DFT results

r²SCAN+rVV10 gives a supported Ir_6 cluster on a single layer of WS₂ (lowest-energy flat-lying configuration) a r_min(Ir-Ir) within the cluster of 2.44 angstrom, a shortest bond length to surface S of 2.14 angstrom, a Q_Bader of the cluster of 0.17 e, a cluster net spin magnetic moment from Hirshfeld analysis of 1.2 μ_B and a metal–support adhesion energy of the whole cluster, with the free cluster held in its adsorbed shape (positive if bound) of 5.67 eV.
r²SCAN+rVV10 predicts that Ir_2 cluster adsorbed on Ta(110) (lowest-energy flat-lying configuration) has a r_min(Ir-Ir) within the cluster of 3.16 angstrom, a shortest bond length to surface Ta of 2.45 angstrom, a Q_Bader of the cluster of -2.27 e, a cluster net spin magnetic moment from Hirshfeld analysis of 0.0 μ_B and a metal–support adhesion energy of the whole cluster, with the free cluster held in its adsorbed shape (positive if bound) of 14.98 eV.
GGA-PBEsol predicts that the RuAl(110)-supported Ir_5 cluster (bare support) (minimum-energy piled-up or vertical arrangement) has a r_min(Ir-Ir) within the cluster of 2.50 angstrom, a shortest bond length to surface Al of 2.43 angstrom, a Q_Bader of the cluster of -1.90 e, a cluster net spin magnetic moment from Hirshfeld analysis of 0.0 μ_B and a metal–support adhesion energy of the whole cluster, with the free cluster held in its adsorbed shape (positive if bound) of 15.45 eV.
r²SCAN+rVV10 predicts that a 3-atom Ir cluster on bare TiC(100) (lowest heaped or upright form) has a r_min(Ir-Ir) within the cluster of 2.40 angstrom, a shortest bond length to surface C of 1.99 angstrom, a Q_Bader of the cluster of -0.33 e, a cluster net spin magnetic moment from Hirshfeld analysis of 2.1 μ_B and a metal–support adhesion energy of the whole cluster, with the free cluster held in its adsorbed shape (positive if bound) of 8.79 eV.
r²SCAN+rVV10 gives Ir_6 cluster adsorbed on Mo(110) (minimum-energy piled-up or vertical arrangement) a r_min(Ir-Ir) within the cluster of 2.53 angstrom, a shortest bond length to surface Mo of 2.41 angstrom, a Q_Bader of the cluster of -3.33 e, a cluster net spin magnetic moment from Hirshfeld analysis of 0.0 μ_B and a metal–support adhesion energy of the whole cluster, with the free cluster held in its adsorbed shape (positive if bound) of 24.29 eV.
r²SCAN+rVV10 predicts that Ir_2 cluster on β-Si₃N₄(10-10) with 4.5 NH₂ and 4.5 NH groups per nm² (lowest-energy flat-lying configuration) (remark: a lower flat form between the capping groups may have been missed) has a r_min(Ir-Ir) within the cluster of 2.26 angstrom, a shortest bond length to surface N of 2.07 angstrom, a Q_Bader of the cluster of -0.28 e, a cluster net spin magnetic moment from Hirshfeld analysis of 1.9 μ_B and a metal–support adhesion energy of the whole cluster, with the free cluster held in its adsorbed shape (positive if bound) of 2.90 eV.
r²SCAN+rVV10 predicts that the IrO₂(110)-supported Ir_6 cluster (bare support) (minimum-energy piled-up or vertical arrangement) (remark: the thin slab distorts) has a r_min(Ir-Ir) within the cluster of 2.42 angstrom, a shortest bond length to surface O of 1.94 angstrom, a Q_Bader of the cluster of 1.83 e, a cluster net spin magnetic moment from Hirshfeld analysis of 1.9 μ_B and a metal–support adhesion energy of the whole cluster, with the free cluster held in its adsorbed shape (positive if bound) of 15.31 eV.
r²SCAN+rVV10 predicts that a cluster of 6 Ir atoms on the bare monoclinic HfO₂(-111) surface (minimum-energy piled-up or vertical arrangement) has a r_min(Ir-Ir) within the cluster of 2.41 angstrom, a shortest bond length to surface O of 1.97 angstrom, a Q_Bader of the cluster of -0.06 e, a cluster net spin magnetic moment from Hirshfeld analysis of 3.7 μ_B and a metal–support adhesion energy of the whole cluster, with the free cluster held in its adsorbed shape (positive if bound) of 8.87 eV.
GGA-PBEsol predicts that the RuO₂(110)-supported Ir_5 cluster (bare support) (minimum-energy piled-up or vertical arrangement) (remark: the slab's magnetism may be an artefact) has a r_min(Ir-Ir) within the cluster of 2.38 angstrom, a shortest bond length to surface O of 1.93 angstrom, a Q_Bader of the cluster of 1.49 e, a cluster net spin magnetic moment from Hirshfeld analysis of 0.0 μ_B and a metal–support adhesion energy of the whole cluster, with the free cluster held in its adsorbed shape (positive if bound) of 11.05 eV.
r²SCAN+rVV10 gives a 2-atom Ir cluster on α-cristobalite SiO2(101) with 4.9 Cl per nm² (lowest flat-lying form) (remark: an atom lies within the surface) a r_min(Ir-Ir) within the cluster of 2.31 angstrom, a shortest bond length to surface O of 2.15 angstrom, a Q_Bader of the cluster of -0.18 e, a cluster net spin magnetic moment from Hirshfeld analysis of 1.9 μ_B and a metal–support adhesion energy of the whole cluster, with the free cluster held in its adsorbed shape (positive if bound) of 1.53 eV.
GGA-PBEsol gives a 5-atom Ir cluster on bare β-Mo₂N(001) (minimum-energy piled-up or vertical arrangement) a r_min(Ir-Ir) within the cluster of 2.46 angstrom, a shortest bond length to surface N of 1.93 angstrom, a Q_Bader of the cluster of -2.27 e, a cluster net spin magnetic moment from Hirshfeld analysis of 0.0 μ_B and a metal–support adhesion energy of the whole cluster, with the free cluster held in its adsorbed shape (positive if bound) of 19.35 eV.
r²SCAN+rVV10 predicts that 6-atom Ir cluster on the TiN(111) surface terminated with a monolayer of NH substituting for the next N layer (minimum-energy piled-up or vertical arrangement) (remark: an idealized termination) has a r_min(Ir-Ir) within the cluster of 2.32 angstrom, a shortest bond length to surface N of 2.10 angstrom, a Q_Bader of the cluster of 0.28 e, a cluster net spin magnetic moment from Hirshfeld analysis of 4.6 μ_B and a metal–support adhesion energy of the whole cluster, with the free cluster held in its adsorbed shape (positive if bound) of 4.16 eV.
r²SCAN+rVV10 gives a 2-atom Ir cluster on bare InP(110) (lowest form found, including any reaction with the surface) (remark: an atom lies within the surface; it reacts with the surface, and a lower structure may well be missing) a r_min(Ir-Ir) within the cluster of 2.78 angstrom, a shortest bond length to surface P of 2.23 angstrom, a Q_Bader of the cluster of -1.00 e, a cluster net spin magnetic moment from Hirshfeld analysis of 0.0 μ_B and a metal–support adhesion energy of the whole cluster, with the free cluster held in its adsorbed shape (positive if bound) of 10.96 eV.
r²SCAN+rVV10 gives a cluster of 2 Ir atoms on bare CoSi₂(111) ending in Si-Co-Si (lowest-energy isomer located, incl. any surface reaction) (remark: it reacts with the surface, and a lower structure may well be missing) a r_min(Ir-Ir) within the cluster of 2.73 angstrom, a shortest bond length to surface Si of 2.32 angstrom, a Q_Bader of the cluster of -2.65 e, a cluster net spin magnetic moment from Hirshfeld analysis of 0.0 μ_B and a metal–support adhesion energy of the whole cluster, with the free cluster held in its adsorbed shape (positive if bound) of 11.49 eV.
r²SCAN+rVV10 gives a 3-atom Ir cluster on bare ZrN(100) (lowest flat-lying form) a r_min(Ir-Ir) within the cluster of 2.65 angstrom, a shortest bond length to surface N of 1.99 angstrom, a Q_Bader of the cluster of -1.98 e, a cluster net spin magnetic moment from Hirshfeld analysis of 0.8 μ_B and a metal–support adhesion energy of the whole cluster, with the free cluster held in its adsorbed shape (positive if bound) of 12.47 eV.
r²SCAN+rVV10 predicts that Ir_5 cluster adsorbed on Ag(111) (lowest-energy flat-lying configuration) has a r_min(Ir-Ir) within the cluster of 2.38 angstrom, a shortest bond length to surface Ag of 2.64 angstrom, a Q_Bader of the cluster of -0.69 e, a cluster net spin magnetic moment from Hirshfeld analysis of 4.6 μ_B and a metal–support adhesion energy of the whole cluster, with the free cluster held in its adsorbed shape (positive if bound) of 8.82 eV.
r²SCAN+rVV10 predicts that the NiAl(110)-supported Ir_6 cluster (bare support) (minimum-energy piled-up or vertical arrangement) has a r_min(Ir-Ir) within the cluster of 2.51 angstrom, a shortest bond length to surface Al of 2.40 angstrom, a Q_Bader of the cluster of -4.17 e, a cluster net spin magnetic moment from Hirshfeld analysis of 3.0 μ_B and a metal–support adhesion energy of the whole cluster, with the free cluster held in its adsorbed shape (positive if bound) of 16.30 eV.
r²SCAN+rVV10 gives the TaC(100)-supported Ir_6 cluster (bare support) (lowest-energy flat-lying configuration) a r_min(Ir-Ir) within the cluster of 2.68 angstrom, a shortest bond length to surface C of 1.92 angstrom, a Q_Bader of the cluster of -2.42 e, a cluster net spin magnetic moment from Hirshfeld analysis of 0.0 μ_B and a metal–support adhesion energy of the whole cluster, with the free cluster held in its adsorbed shape (positive if bound) of 22.40 eV.
r²SCAN+rVV10 predicts that a supported Ir_5 cluster on a single layer of WSe₂ (minimum-energy piled-up or vertical arrangement) has a r_min(Ir-Ir) within the cluster of 2.41 angstrom, a shortest bond length to surface Se of 2.32 angstrom, a Q_Bader of the cluster of -0.05 e, a cluster net spin magnetic moment from Hirshfeld analysis of 2.7 μ_B and a metal–support adhesion energy of the whole cluster, with the free cluster held in its adsorbed shape (positive if bound) of 4.45 eV.